Simulation summary

Formula  Space group  System  Functional  Remark  Result
amorphous Al2O3 with 7.2 OH per nm²  -  reaction O-H* + MoOCl4 → O-MoOCl3* + HCl at a full inhibitor layer of aniline (bound by aniline + OH* → C6H6N* + H2O; 4.5 per nm²), 1.11 nm² cell  rev-vdW-DF2//r²SCAN+rVV10  not checked against measurements; from a constrained structure, not a true saddle; one patch of a glass that a learned potential made; the adsorbed precursor is ionized, so this holds only at about one per cell; the slab has a lower form  activation barrier (from the adsorbed state) 3.43 eV
amorphous multicomponent oxide with In, Ga and Zn cations in a mole ratio of 2:1:1  -  O atom (neighbours Zn at 1.95 Å (which has 4 O), Zn at 2.01 Å (4 O), In at 2.04 Å (4 O), Zn at 2.34 Å (5 O); 3.06 Å from the defect) at an O vacancy (charge 0; the missing O was bonded to 3 In and 1 Zn; nearest metals Zn at 1.7 Å, In at 2.1 Å, In at 2.1 Å, In at 2.6 Å and In at 3.5 Å)  r²SCAN ΔSCF  not checked against measurements; a learned potential made the glass  core-level O 1s binding-energy shift (relative to its element's mean in the defect-free film) -0.02 eV
rearranged form of amorphous InGaZnO4 with OH, after adsorbing 3.4 HCl per nm²  -  removal of one surface atom as GaCl3(g), 1.16 nm² cell  RPBE//r²SCAN+rVV10  not checked against measurements; a rebuilt layer, which a real surface needn't reach; an upper bound; one patch of a glass that a learned potential made  removal energy (at the easiest site found, with any ligands taken from the surface) 1.39 eV
2H-moly disulfide  -  interstitial W atom, atoms exchanged with reservoirs of the pure elements  hybrid DFT (HSE06)  a lower state may be missing; a hybrid suits this metal reservoir poorly; not checked against measurements  formation energy with Fermi level at valence band top (charge -1) 6.72 eV; formation energy with Fermi level at valence band top (charge -2) 8.06 eV
one Pb atom on free-standing monolayer 1H-WS2 with a vacancy of one W and all its six S neighbours  -  -  r²SCAN+rVV10  this method missed its lab check; the empty opening is metastable  binding energy (at its deepest site, against the free atom, positive if bound) 7.05 eV; energy relative to bulk Pb (at its deepest site) -3.95 eV; energy relative to an adatom on the pristine sheet (at its deepest site) -6.10 eV
gaseous BEt2Cl  -  name: chlorodiethylborane  ωB97M-V//ωB97X-D3(BJ)  -  C 2p share of the orbital emptied by vertical ionization 43 %; Cl 3p share of the orbital emptied by vertical ionization 37 %; H 1s share of the orbital emptied by vertical ionization 9 %; B 2p share of the orbital emptied by vertical ionization 7 %; root-mean-square radius of the orbital emptied by vertical ionization 2.0 Å
NH adsorbed on Ni-terminated δ-Ni2Si(100) (axes b < a < c)  -  lateral cell area: 1.05 nm²  r²SCAN+rVV10//rev-vdW-DF2  not checked against measurements; the surface itself rearranges  mean formation energy per adsorbate (11.5 per nm², against NH3(g) and H2(g)) 0.36 eV; mean formation energy per adsorbate (13.4 per nm², against NH3(g) and H2(g)) 0.48 eV
Si0.5Ge0.5(100)-(2×1), with one H on each dimer atom, after replacing 4.9 H per nm² by Cl  -  removal of one surface atom as GeCl(g), 1.23 nm² cell  HSE06//r²SCAN+rVV10  not checked against measurements; an upper bound; one random arrangement of the alloy  removal energy (at the easiest site found, with any ligands taken from the surface) 4.85 eV
C2H5NO2 molecule in water  -  singlet, protonated at O on N and amide N; ligand, in any protonation state: acetohydroxamate  ωB97M-V/SMD//B3LYP-D4 with 12 explicit outer waters  -  mean total intrinsic atomic orbital charge on the outer waters -0.02 e
wurtzite-structure GaN containing 12.5 at.% zinc and 4.17 at.% molybdenum relative to total cations  -  0 GPa, one Ga40Zn6Mo2N48 quasirandom supercell, spatially uniform +P to −P switching through P6_3/mmc  DFT (PBEsol)  not checked against measurements  switching barrier 346.1 meV per formula unit; energy of the reversed state relative to the start, with the dopants left in place 5.1 meV per formula unit; spontaneous polarization (half the charge switched along c) 131.8 μC/cm²
rutile SnO2  P42/mnm  Fe on Sn's site, charge 0, spin 2, about D2h symmetry, nucleus: Fe with 6 O at 1.91 to 2.06 Å, part of the defect and with the most spin  hybrid DFT (HSE06)  transition-metal guests' couplings missed their lab check; the orbital term is left out, and may be large  isotropic ⁵⁷Fe hyperfine coupling a -17.3 MHz; axial ⁵⁷Fe hyperfine coupling b (A∥ = a + 2b) 2.73 MHz
near-interfacial O_i defect in an a-Al2O3/a-InGaZn4O7 stack  -  0.3 Å into the amorphous Al2O3 from interface 2, bonded to 1 Al + 1 O at charge 0, bonded to 2 Al + 1 Ga at charge -2, Fermi level at the VBM of amorphous InGaZn4O7, against O2 molecules  HISS  one site in one model; not converged with the cell's size; not checked against measurements  formation energy (charge -1) 3.10 eV; formation energy (charge -2) 5.05 eV
shorted KNbO3-based FeCAP (P4mm phase, (001) orientation) with Al(001) electrodes  -  16 cation planes thick, ending in NbO2 below and KO above, fcc Al strained to fit the film, abrupt single-domain model, polarized away from the top interface  r²SCAN+rVV10  not checked against measurements; an electrode reconstructed; carriers spilled into the film in r2SCAN+rVV10, so barriers and fields reflect a pinned band edge, not the interface  out-of-plane polarization in the film's middle as a share of the bulk's 75 %
amorphous multicomponent oxide with In, Ga and Zn cations in a mole ratio of 1:1:4  -  Zn atom (bonded to 3 O and 1 H; to 4 O without the defect; 1.75 Å from the defect) at an O vacancy holding two H (charge +2; as one H on metal and a hydroxyl; the missing O was bonded to 1 Ga and 2 Zn; nearest metals Ga at 1.8 Å, Zn at 1.9 Å, Zn at 2.9 Å, Ga at 3.3 Å and Zn at 3.4 Å)  DFT (r2SCAN)  not checked against measurements; a learned potential made the glass; without the cell's charged background, about 0.2 eV higher per unit of positive charge; with the core hole its sign may differ  initial-state Zn 1s binding-energy shift (relative to its element's mean in the defect-free film) 0.78 eV; initial-state Zn 1s binding-energy shift (relative to the same atom without the defect) 0.96 eV
the reaction cyclo[CH(O)CHCHCHCHCH]* → cyclo[CCHCH(O)CHCHCH]* + H* on Mo(321)  -  -  harmonic transition-state theory on RPBE//rev-vdW-DF2  -  log10 of the forward rate constant in s⁻¹ (200 °C) -0.6; log10 of the forward rate constant in s⁻¹ (300 °C) 1.7; log10 of the forward rate constant in s⁻¹ (400 °C) 3.4; log10 of the backward rate constant in s⁻¹ (300 °C, per site at unit coverages) 1.9
clean copper (111) surface  -  tetrakis(dimethylamido)hafnium adsorbed on a full inhibitor layer of HCOOH (bound by HCOOH → CHO2* + ½ H2; 6.7 per nm²), slab cell with a surface area of 1.48 nm²  optB88-vdW//r²SCAN+rVV10  not checked against measurements  molecular adsorption energy (negative if bound) -1.15 eV
free-standing (001) slab of polar orthorhombic (Pca21) Hf0.5Zr0.5O2 with 6 cation layers  -  polar axis along c, alternating Hf/Zr layers, uptake of 1 HCl per 26 Å² on each face, face polarity labels taken from the as-cut slab  one-shot HSE06 on r²SCAN+rVV10 orbitals and geometries  not checked against measurements; the film left that phase as it relaxed, and what it became depends on the search; rough, as the bare film leaves this phase  energy change from the bare film (per HCl taken up, negative if favorable) -1.358 eV
EtCOOH adsorbed on α-cristobalite SiO2(101) with 2.4 OSiMe3 and 2.4 OH per nm²  -  intact molecule, surface coverage 0.61 nm^-2  r²SCAN+rVV10  distant slab atoms move, so it may depend on the cell's size; one of several forms of this termination; at best metastable, as a reacted form is lower in r2SCAN+rVV10  net Bader charge on the adsorbate -0.02 e; vacuum level shift on adsorption -0.15 eV
a-TiO2 slab with 4.1 surface OH per nm²  -  reaction O-H* + Ru(EtCp)2 → O-Ru(EtCp)* + EtCpH (Ru(EtCp)2 = bis(ethylcyclopentadienyl)ruthenium) at a full inhibitor layer of butanethiol (bound by BuSH + OH* → C4H9S* + H2O; 2.7 per nm²), less one molecule per cell,, 1.46 nm² supercell, gas pressure 10 Pa  transition-state theory on r²SCAN+rVV10  not checked against measurements; one patch of a glass that a learned potential made; with estimated vibrations  log10 of the prefactor of the reaction from the adsorbed state in s⁻¹ (250 °C) 12.7; log10 of the rate constant of the reaction from the adsorbed state in s⁻¹ (250 °C) -7.7
iridium  Fm-3m  interstitial C atom, lowest-energy site, C coordinated by 6 Ir, C from CH4 with H2 released  DFT (r2SCAN)  this method missed its lab check on heats of solution  solution energy (without zero-point energy) 4.11 eV; solution energy (with zero-point energy) 3.55 eV
TiCl4 adsorbed on GaN(0001), with three Cl for every four top Ga atoms  -  coverage 0.95 per nm², intact  RPBE-D3//r²SCAN+rVV10  not checked against measurements; the slab has an unscreened polarization field  adsorption energy (negative if bound) -0.34 eV
one platinum atom on an unsupported, defect-free monolayer of InSe  -  -  RPBE on r²SCAN+rVV10 geometries  not checked against measurements  barrier to pass through the sheet from its deepest site 2.04 eV
gaseous AlH2(SiMe3)  -  name: dihydrido(trimethylsilyl)aluminium  ωB97X-D3(BJ)  -  Al-H distance (center to ligand) 1.596 Å; Al-Si distance 2.450 Å; H-Al-H angle 116 degrees; H-Al-Si angle 122 degrees
monoclinic hafnium(IV) oxide  P2_1/c  interstitial Fe atom, charge +1, spin 3/2, about Ci symmetry, nucleus: Fe with 4 O at 2.01 to 2.04 Å and 2 Hf at 2.48 Å, part of the defect and with the most spin  PBEsol on HSE06 geometries  -  net spin on the atom (in its Voronoi cell) 2.797 electrons
one Ni atom on free-standing graphene with a N-substituted C monovacancy (3 N atoms replacing the rim atoms)  -  -  rev-vdW-DF2 on r²SCAN+rVV10 geometries  not checked against measurements; leaving the opening costs more  barrier to pass through the sheet from where it lands 0.99 eV
wurtzite ZnO with Be on 8.33% of the cation sites  -  stress-free, one quasi-random Zn44Be4O48 cell  r²SCAN+rVV10  -  volume per cation site 22.40 Å³; c/a ratio 1.612; mean internal parameter u 0.3795
a-Al2O3-coated a-SiO2  -  Al atom (bonded to 3 O at 1.73 to 1.87 Å and 1 Al at 2.58 Å; 1.2 Å from the defect's centre; 3.8 Å into the amorphous Al2O3 from the interface) at an O vacancy (charge 0; 4.4 Å into the amorphous Al2O3 from the interface) in a stack  PBEsol ΔSCF on HSE06 geometries  atoms' shifts narrowly missed their lab check; one small model of the interface; includes a wider rearrangement of the stack; atoms move off their sites; the frozen core made Al's shifts 12% off in test molecules  core-level Al 2p binding-energy shift (relative to the mean line inside the amorphous Al2O3 without the defect) -0.90 eV; initial-state part of the Al 2p shift (relative to the mean line inside the amorphous Al2O3 without the defect) -0.48 eV; final-state (screening) part of the Al 2p shift (relative to the mean line inside the amorphous Al2O3 without the defect) -0.42 eV
(111) face of silicon with all top-layer atoms singly terminated by CH3  -  etch step (*Si)3Si(CH3) + HF(g) → (*Si)3SiF + CH4(g) (HF replacing CH3), 1.15 nm² slab model  r²SCAN+rVV10  -  change in the cell's outward dipole (at the transition state, from the surface before the step) -0.03 e Å; Hirshfeld charge of the reacting Si atom (at the transition state) 0.17 e; Hirshfeld charge of the reacting C atom (at the transition state) -0.15 e; Hirshfeld charge of the reacting F atom (at the transition state) -0.22 e; Hirshfeld charge of the reacting H atom (at the transition state) 0.04 e; change in the cell's outward dipole (after the step, with any gaseous product gone, from the surface before the step) -0.13 e Å
dissociation step *CCHCHCCHC → *CCHCHC + *CHC on the (0001) facet of Ru  -  -  rev-vdW-DF2  -  C-C distance in the transition state (breaking bond) 1.89 Å; magnitude of the transition state's imaginary frequency (rigid slab) 305 cm-1; net Bader charge on the adsorbate in the transition state -1.49 e; zero-point correction to the forward barrier -0.09 eV
amorphous multicomponent oxide with In, Ga and Zn cations in a mole ratio of 1:2:1  -  H atom (neighbours In at 2.03 Å (which has 5 O); nearest O at 2.65 and 2.72 Å; H at 0.930 Å) at an O vacancy holding two H (charge +1; as H2; the missing O was bonded to 2 In, 1 Ga and 1 Zn; nearest metals Zn at 2.3 Å, In at 2.3 Å, In at 2.5 Å, Ga at 2.5 Å and In at 3.3 Å)  HSE06 on r²SCAN geometries  a learned potential made the glass; this form is never the stable one in HSE06  net s spin on the atom (in its PAW sphere) 0.061 electrons
amorphous multicomponent oxide with In, Ga and Zn cations in a mole ratio of 5:1:3  -  O atom (bonded to 2 In and 2 Zn; 3.23 Å from the defect) at interstitial H (charge -1; as a hydroxyl; nearest metals Zn at 2.4 Å, Zn at 2.5 Å, In at 2.5 Å, In at 2.9 Å and In at 3.3 Å)  DFT (r2SCAN)  such values missed their lab check; a learned potential made the glass; it may ionize in a larger cell; metals trap two of the electrons, and in HSE06 such forms are almost never as stable as charge +1; includes a lasting rearrangement of the glass  quadrupole coupling C_Q of ¹⁷O -2.89 MHz; field-gradient asymmetry η 0.67
an isolated pair of neutral B and Nb atoms  -  lowest electronic state found, head-on collision, by centre-of-mass energy  scalar-relativistic MP2  not checked against measurements  distance of closest approach (at 1 eV) 1.395 Å; distance of closest approach (at 3 eV) 1.336 Å; distance of closest approach (at 10 eV) 1.207 Å; distance of closest approach (at 30 eV) 1.022 Å; distance of closest approach (at 100 eV) 0.792 Å; distance of closest approach (at 300 eV) 0.577 Å